First-principles data

compound, symmetry, system, theory, remark, result
amorphous In-Ga-O with In:Ga = 1:2, -, "Ga atom (bonded to 4 O; 3.72 Å from the defect) at interstitial H (charge +1; as a hydroxyl; nearest metals Ga at 2.6 Å, Ga at 2.6 Å, Ga at 2.7 Å, Ga at 3.1 Å and In at 3.3 Å)", HSE06 on r2SCAN geometries, "such values missed their lab check; a learned potential made the glass; includes a lasting rearrangement of the glass; the sign means little, as η is near 1", ⁷¹Ga C_Q -25.3 MHz
AlAs, -, "Cr incorporated on the Al sublattice (Cr_Al), most stable geometry for each charge state", DFT-r2SCAN, not checked against measurements, "relaxation volume ΔV_rel of the 0 charge state 0.7 Å3; (dE_f/dε_∥)_min over orientations, (001) biaxial strain, tension positive, q = 0 -38 meV/%; upper bound over defect orientations of the formation energy change per unit tensile biaxial strain in the (001) plane, defect charge 0 14 meV/%; strain sensitivity of the defect formation energy under [110] uniaxial tensile stress, signed minimum over orientations (q = 0) -50 meV/%; strain sensitivity of the defect formation energy under [110] uniaxial tensile stress, signed maximum over orientations (q = 0) 13 meV/%"
scandium replacing aluminum paired with a vacancy of nitrogen at the 180-degree domain wall on (21-30) in wurtzite AlN, -, "kinked IDB*, kink spacing 2½ cells, migrating by kink motion, charge state +1, defect at fractional coordinates (0.333, 0.667, 0) and (-0.333, 0.333, 0) of the nonpolar parent cell, one defect per 123 Å² of wall", LDA on r2SCAN+rVV10 geometries, "not checked against measurements; uncorrected for its images' field, which can attract the wall", "overall migration barrier of the domain wall past the defect in the easier direction 1.814 eV; E_a for domain-wall motion past the defect (overall, hard direction) 1.852 eV"
MgF2(110) slab, -, "reaction Mg* + 2 F* + en(g) → Mg vacancy + MgF2(en)(g) (en = ethylenediamine) at a top Mg atom (originally bonded to 5 F), lateral cell area of 1.58 nm²", RPBE//r2SCAN+rVV10, not checked against measurements, overall energy of reaction per atom etched 2.71 eV
Ruddlesden-Popper Sr5Ti4O13 supercell (2 f.u.) in which Hf replaces 1 of the Ti atoms, -, "stress-free, space group P1, the ideal Ruddlesden-Popper cell's axes a ≤ b, single domain at 0 K and fixed strain", DFT-PBEsol, "the same calculation in r2SCAN+rVV10 missed its lab check; a very soft mode makes the permittivity uncertain along one axis; functionals disagree on whether it's polar; the cell is polar, so this may be a frozen ferroelectric's response", directionally averaged static relative permittivity ε_r 243; static ε_r (E ∥ a) 327; static dielectric constant along b 344; static permittivity parallel to the c axis 57.8
hexagonal IrAl3, "P6_3/mmc, hexagonal", "decohesion between adjacent (01-12) planes, structure type Na3As, layer spacing d = 0.89 Å at the cleavage plane, two Ir–Al-terminated surfaces", DFT-r2SCAN, -, unrelaxed E_sep (opening δ = 1.4 Å) 2.716 J/m2; unrelaxed E_sep (opening δ = 1.9 Å) 3.152 J/m2; unrelaxed E_sep (opening δ = 2.6 Å) 3.416 J/m2; unrelaxed E_sep (opening δ = 3.6 Å) 3.547 J/m2; unrelaxed cleavage energy at full separation 3.606 J/m2
"CuLaP2Se6 (monolayer, CuInP2S6-type)", -, "upward-pointing dipole, relaxed from a polar starting structure", DFT (LDA), not checked against measurements; another form is lower than the polar one, E_VBM − E_vac (top side) -5.863 eV; E_CBM w.r.t. the vacuum above the top surface -4.386 eV
bare InP(110), -, "surface In atom (bonded to 3 P, and to O of the adsorbate; 0.5 Å below the adsorbate-free surface's top heavy atom) beside intact adsorbed HCOOH, coverage 0.68 per nm²", HSE06 ΔSCF on r2SCAN+rVV10 geometries, "its lab check passed, but had no case like this; its calibration, in a metal, may not carry over", "In 3d5/2 BE (vs. E_vac of the adsorbate-free surface, one-point calibration to experiment) 449.32 eV"
one O2 molecule on free-standing monolayer h-BN with a triangular 16-atom hole (ten B and six N) whose 12 rim atoms are replaced by O, -, "relaxed defect has inequivalent sides, one taken as the top", RPBE-D3(0) on r2SCAN+rVV10 geometries, r2SCAN+rVV10 missed its lab check on the few such cases measured, "physisorption adsorption energy at the upper-surface minimum, negative if favorable -0.099 eV"
sapphire (Al2O3), -, "Hf-O pair (Hf_Al–O_i), charge +2, spin 1/2, about C1 symmetry, nucleus: O with 4 Al at 1.87 to 2.03 Å, 3.55 Å from the atom with the most spin", r2SCAN on HSE06 geometries, -, ¹⁷O quadrupole coupling constant 2.18 MHz; net spin within the atom's Voronoi cell 0.020 electrons
"Hf0.5Zr0.5O2:Tm (Pca2₁, 6.25% cation-site substitution, 1.56% of O sites vacant for charge balance)", -, "zero stress, one Hf15Zr15Tm2O63 special quasirandom structure (SQS)", r2SCAN+rVV10, -, "one third of the trace of the static dielectric tensor at fixed strain 22.7; ε_11^S (static, a = long axis) 19.7; static dielectric tensor component ε_22 at constant strain 23.9; static relative permittivity ε_r along the polar c-axis at constant strain 24.4"
ZnO (space group P6_3mc) doped with 5.9×10²⁰ cm⁻³ of Ta replacing 1.39% of the Zn atoms, -, "periodic impurity array (q = 0), undoped r2SCAN latt. params., site sym. 3m, w/o SOC", DFT-r2SCAN, "the same calculation in HSE06 missed its lab check; another form is close in energy, and other methods may prefer it", Fermi energy referenced to the VBM 2.259 eV; blue shift of the absorption edge 1.114 eV; electron optical effective mass 0.451 mₑ; bare free-carrier plasmon energy 1.34 eV